First-principles data

Within r2SCAN meta-GGA, Zn4LaCa [Imm2] is found to have a colour CIELAB (L*) of 83, a colour CIELAB (a*) of 2, a colour CIELAB (b*) of 3 and a colour CIELAB (C*) of 3. LiY5S8 [I-4] was studied in r2SCAN meta-GGA, where its distance to the next valence band equals 0.00 eV. Zn4Au2Y [P42/mnm] was studied in r2SCAN meta-GGA, where its mean Bader charge (Y) equals 1.80 e, its mean Bader charge (Au) equals -1.34 e and its mean Bader charge (Zn) equals 0.22 e. Y6BTe5 [C2/m] was studied in r²SCAN+rVV10, where its electrons per atom (filled shells, Y 4d) equals 2.1, its band centre from the Fermi level (filled shells, Y 4d) equals -3.07 eV, its electrons per atom (filled shells, B 2p) equals 2.7, its band centre from the Fermi level (filled shells, B 2p) equals -1.65 eV, its electrons per atom (filled shells, Te 5s) equals 1.6 and its band centre from the Fermi level (filled shells, Te 5s) equals -12.52 eV. Nb2Co2Pd [P4/mbm] was studied in r2SCAN meta-GGA, where its states at the Fermi level per eV per atom of its element (Nb 4d) equals 0.59, its states at the Fermi level per eV per atom of its element (Co 3d) equals 0.48 and its states at the Fermi level per eV per atom of its element (Pd 4d) equals 0.24. Within r2SCAN meta-GGA, Ca2Zn4Ga3Si [P-4m2] is found to have an interband ε2 (3 eV) of 19 and an interband ε2 (5 eV) of 6.0. Within r2SCAN meta-GGA, gallosilicate sodalite Ga3Na4Si3O12Cl is found to have a bulk over shear modulus of 2.40, a longitudinal sound speed of 5.73 km/s, a transverse sound speed of 2.97 km/s, a mean sound speed of 3.32 km/s, a Debye temperature of 396 K and a minimum lattice thermal conductivity of 1.0 W/(m K). MnNbTi2 [P4/mmm] was studied in r2SCAN meta-GGA, where its plasma frequency equals 4.97 eV, its rms Fermi velocity equals 4.40 ×10⁵ m/s, its resistivity times mean free path equals 9.31 ×10⁻¹⁶ Ω m², its lowest plasma frequency equals 3.73 eV, its highest plasma frequency equals 5.48 eV and its resistivity times mean free path along best axis equals 7.60 ×10⁻¹⁶ Ω m². Within r2SCAN meta-GGA, InAgSr [Pnma] is found to have an interband ε2 (0.5 eV) of 41, an interband ε2 (0.75 eV) of 40, an interband ε2 (1 eV) of 39, an interband ε2 (1.25 eV) of 31, an interband ε2 (1.5 eV) of 27 and an interband ε2 (2 eV) of 22. Within r²SCAN+rVV10, La4Bi2N2Se [C2/m] is found to have a shear modulus of 20.7 GPa, a Young's modulus of 52.6 GPa, a Poisson ratio of 0.27, a density of 6.75 g/cm³, a hydrostatic bulk modulus of 32.5 GPa and a universal anisotropy index of 2.9. Within r2SCAN meta-GGA, Au2CuBa2 [C2/m] is found to have a shear modulus of 16.1 GPa, a Young's modulus of 42.4 GPa, a Poisson ratio of 0.32, a density of 8.23 g/cm³, a hydrostatic bulk modulus of 38.0 GPa and a universal anisotropy index of 0.17. C8H14O10S2 [P21] was studied in r²SCAN+rVV10 shifted to the HSE06 gap, where its onset of direct absorption at 1 per μm equals 6.39 eV, its calculated onset above band gap equals 0.12 eV, its onset of direct absorption at 10 per μm equals 7.97 eV, its direct absorption at 589 nm equals 0.00 per μm and its efficiency of an ideal solar cell 0.5 μm thick by direct absorption equals 0.0 %. FeVGe [Ima2] was studied in r2SCAN meta-GGA, where its nearest neighbours (Fe–Ge) equals 2.40 Å, its nearest neighbours (V–Ge) equals 2.51 Å and its nearest neighbours (V–Fe) equals 2.55 Å. Within r2SCAN meta-GGA, Zn5Sr [Cmcm] is found to have a wavelength (dip in reflectance) of 660 nm and a reflectance (dip in reflectance) of 55 %. PdKCl2F [P4/mmm] was studied in r2SCAN meta-GGA, where its mean Bader charge (K) equals 0.88 e, its mean Bader charge (Pd) equals 0.99 e, its mean Bader charge (Cl) equals -0.59 e and its mean Bader charge (F) equals -0.70 e. Within r2SCAN meta-GGA, AlAu8Mg2 [Immm] is found to have a shear modulus of 27.0 GPa, a Young's modulus of 75.2 GPa, a Poisson ratio of 0.39, a density of 14.2 g/cm³, a hydrostatic bulk modulus of 118 GPa and a universal anisotropy index of 0.72. Within r²SCAN+rVV10, AlInMnTe4 [I-4] is found to have a sizes of spin moments (with spin-orbit coupling, Mn) of 4.37 μB. FeAm4OS6 [P63mc] was studied in r2SCAN meta-GGA, where its energy of formation equals -1.90 eV/atom. BaSi6 [Cmcm] was studied in r2SCAN meta-GGA, where its wavelength (dip in reflectance) equals 630 nm and its reflectance (dip in reflectance) equals 40 %. Within r²SCAN + SOC, SnKF5 [C2/c] is found to have a valence spin splitting of 0.00 meV, a valence spin splitting coefficient α of 0.00 eV Å, a conduction spin splitting of 0.00 meV and a conduction spin splitting coefficient α of 0.00 eV Å. Within r²SCAN+rVV10, SrTl2KBr5 [Cmc21] is found to have a mean Bader basin volume (K) of 21.6 Å³, a mean Bader basin volume (Tl) of 33.8 Å³, a mean Bader basin volume (Sr) of 19.4 Å³ and a mean Bader basin volume (Br) of 41.9 Å³. Sr2Zn2GeSi [P-6m2] was studied in r2SCAN meta-GGA, where its energy of formation equals -0.57 eV/atom. Ce2P3N7 [C2/c] was studied in r²SCAN shifted to the HSE06 gap, where its refractive index at long wavelengths equals 2.14, its electronic permittivity equals 4.59, its refractive index at 589 nm equals 2.19, its birefringence at long wavelengths equals 0.113, its birefringence at 589 nm equals 0.139 and its Abbe number equals 26. Within r2SCAN meta-GGA, tin-119 Mössbauer spectra of SnCu4Y2Ge3 [P-4m2] is found to have an isomer shift against CaSnO3 or SnO2 (Sn) of 1.84 mm/s, a quadrupole splitting (Sn) of 1.40 mm/s, a field gradient Vzz (Sn) of -16.9 ×10²¹ V/m² and a field gradient's asymmetry (Sn) of 0.00. CoMnB2 [Pmn21] was studied in r2SCAN meta-GGA, where its largest spin moment within a sphere equals 2.23 μB. BaCo3(P2O7)2 [P21/c] was studied in r²SCAN+U, where its mean Bader charge (Ba) equals 1.71 e, its mean Bader charge (Co) equals 1.49 e, its mean Bader charge (P) equals 3.87 e and its mean Bader charge (O) equals -1.55 e. Within r2SCAN meta-GGA, Y2CoGe4 [Amm2] (remark: metallic, and in good metals electrons carry most of the heat) is found to have a bulk over shear modulus of 1.66, a longitudinal sound speed of 5.04 km/s, a transverse sound speed of 2.92 km/s, a mean sound speed of 3.24 km/s, a Debye temperature of 360 K and a minimum lattice thermal conductivity of 0.84 W/(m K). Within r2SCAN meta-GGA, Pt2Li5H9 [I4/mcm] is found to have a distance to the next valence band of 0.50 eV. C9H12O5 [P21] was studied in r²SCAN+rVV10, where its electrons per atom (filled shells, C 2p) equals 2.6, its band centre from the valence band top (filled shells, C 2p) equals -4.89 eV, its electrons per atom (filled shells, H 1s) equals 0.7, its band centre from the valence band top (filled shells, H 1s) equals -4.89 eV, its electrons per atom (filled shells, O 2p) equals 4.5 and its band centre from the valence band top (filled shells, O 2p) equals -3.47 eV. Within r²SCAN+rVV10, SeBr5I [P-1] is found to have a field gradient Vzz (Se) of -23.7 ×10²¹ V/m² and a field gradient's asymmetry (Se) of 0.32. Within r2SCAN meta-GGA, Al5Sc3 [Cmcm] is found to have a calculated band gap of 0.00 eV. Within r2SCAN meta-GGA, Hf5S8 [R-3m] is found to have an absorption of a small sphere in water (400 to 700 nm) of 17 μm²/μm³ and an absorption of a small sphere in water (700 to 1350 nm) of 14 μm²/μm³.